First-principles data

r2SCAN ΔSCF on r2SCAN+rVV10 geometries gives a C atom (bonded to 3 H and Si; C-Si 1.84 Å) of intact adsorbed SiMe2(NMe2)2 on dehydrated amorphous SiO2 with strained, exposed Si sites and 1.4 free OH/nm² (adsorbed at a surface density of 0.69 × 10¹⁴ per cm²) (remark: not checked against measurements; one small patch, and a learned potential made the glass; the surface is metastable, as it has a lower form) a change in C 1s binding energy from that of C bonded to one Si and 3 H in bis(dimethylamino)dimethylsilane vapour of 0.67 eV, an initial-state contribution to the C 1s core-level shift relative to C bonded to 3 H and Si in gas-phase SiMe2(NMe2)2 of 1.50 eV and a final-state (FS) component of the C 1s core-electron binding energy shift from C coordinated by 3 H and one Si in gas-phase bis(dimethylamino)dimethylsilane (BDMADMS) of -0.83 eV.

r²SCAN gives an interstitial Ru atom in OSG (SiCOH) with two methyl groups per three Si atoms (total charge 0, sample mean over the set of cells) (remark: the glass is a bond-switching model; a saddle is unconfirmed; an electronic state is unsure) a Bader charge of Ru at the migration saddle point of 0.42 e, a transition-state total magnetic moment for migration of 0.5 μB, a d_min(Ru–X), X = any atom, migration saddle point of 1.59 Å and a host strain energy at the saddle point of the hop of 8.76 eV.

r2SCAN+rVV10 gives silicon-doped HfO2 in the polar Pca2_1 phase, Si on 3.12% of cation sites (mechanically free, single SQS configuration Hf31SiO64, uniform polarization flip, spacer layers turn polar and polar layers turn into spacers) (remark: another path to the same state is lower) a transition-state cell volume normalized per cation site of 34.80 Å3 and a calculated band gap (at the transition state) of 5.38 eV.

r2SCAN on r2SCAN+rVV10 geometries predicts that an S atom (bonded to 3 O and C) of intact adsorbed MeSO3H on Ru(0001) with one hcp-bound O atom per four top-layer Ru atoms (2×2 periodicity) (adsorbed at a surface density of 0.99 × 10¹⁴ per cm²) (remark: at best metastable, as a reacted form is lower) has a Bader charge on S in the ground state of 3.17 e, a QTAIM charge of S in the presence of the core hole, including the hole's charge of 2.31 e and a change in adsorbate Bader electron population from the ground state to the core-hole state (overestimates electron transfer) of 0.36.

ωB97M-V/SMD//B3LYP-D4 gives the HF-assisted hydrolysis of the Si–F bond in Si(OH)F2-F in aqueous solution (3 added explicit waters, c(etchant) = 1 mol/L, along the associative path) (remark: this method missed its lab check) a ΔG‡ at 25 °C (maximum rise in G from the reactants or any prior on- or off-path minimum) of 67.5 kJ mol⁻¹, a log10 k (Eyring, per bond, k in s⁻¹, 25 °C, 1 M etchant) of 1.0 and a decimal logarithm of the second-order Eyring rate coefficient per bond in dm³ mol⁻¹ s⁻¹ at 25 °C and infinite dilution of 5.4.

ωB97M(2)//PBE0-D3(BJ) predicts that the gas-phase reaction AsH2(nPr) → AsH3 + propene (remark: not checked against measurements) has an enthalpy of activation at 298 K (one step) of 273.6 kJ mol⁻¹.

ωB97M-V/SMD//B3LYP-D4 gives the wet-etch step in which aqueous HF2⁻ breaks the Si-Ge bond of the SiGe cluster model SiH2(OH)-Ge(SiH3)3 (3 added explicit waters, c(etchant) = 1 mol/L, along the associative path) (remark: this method missed its lab check; no saddle was found, so a constrained structure stands in for it) an electronic energy of the first transition state (Si-F bond formation) relative to the separated reactants of 7.0 kJ mol⁻¹.

RPBE on rescaled r2SCAN geometries gives a freestanding 0.5 nm thick membrane with (100) surface orientation, made of Nb (niobium metal) (Im-3m, no. 229) ([001] transport, 3 ML slab, 300 K) (remark: not checked against measurements) a width-normalised ballistic conductance for a chemical potential shift of -0.2 eV of 8.45 G₀/nm, a width-normalised ballistic conductance for a chemical potential shift of -0.1 eV of 8.17 G₀/nm, a width-normalised ballistic conductance for a chemical potential shift of +0.1 eV of 5.18 G₀/nm and a width-normalised ballistic conductance for a chemical potential shift of +0.2 eV of 3.98 G₀/nm.

LAK with a full core hole on r2SCAN geometries predicts that an O atom (neighbours Ga at 1.83 Å (which has 4 O), Zn at 1.89 Å (4 O), Zn at 1.95 Å (4 O)) in amorphous phase of In-Ga-Zn-O with 1:1:2 cation stoichiometry (pristine structure from quench run 1, 1 eV line broadening, absolute energy scale set by the measured peak of ZnO) (remark: such values missed their lab check; a learned potential made the glass) has a leading-edge position of the O K-edge XAS at σ_abs = 0.25 Mb of 532.32 eV, an O K-edge XAS centroid (528–548 eV) of 538.53 eV, a photon energy of the 1st of 3 absorption maxima at the oxygen K edge of 536.0 eV, an energy of the 2nd of 3 maxima in the oxygen K-edge X-ray absorption spectrum of 541.7 eV and an oxygen K-edge NEXAFS peak position (3rd peak out of 3) of 545.9 eV.

r2SCAN+rVV10 gives an O vacancy near the interface of a-HfO2 on ML MoS2 (3.1 Å into the amorphous HfO2 from interface 1, total charge +1, reaction: H in the O vacancy → the vacancy + H on a nearby anion) (remark: one path at one site in one model; not checked against measurements) an energy barrier from the initial state to the transition state of 2.46 eV.

HSE06 predicts that the Mg_Ti defect in rutile titania (P4_2/mnm, no. 136) (charge -1, spin 1/2, about Cs symmetry, nucleus: Ti with 6 O at 1.84 to 2.08 Å, 2.08 Å from the atom with the most spin) (remark: this charge is never the stable one) has a p-orbital spin population in the atom's PAW sphere of -0.003 electrons and an atomic d spin population ρ_d (PAW sphere) of -0.018 electrons.

RPBE gives an N(Si)2 dangling-bond defect near the interfaces of Si3N4 with the polar faces of Al0.25Ga0.75N (5.5 Å into the amorphous Si3N4 from interface 1, the metal face, (0001), of Al0.25Ga0.75N against Si3N4, total charge 0, reaction: N• + H2 → N-H + H) (remark: one path at one site in one model; the released atom ends up bonded, not free; the start is hardly a minimum; not checked against measurements) an energy barrier from the initial state to the transition state of 0.00 eV and a reaction energy (negative = exothermic) of -1.03 eV.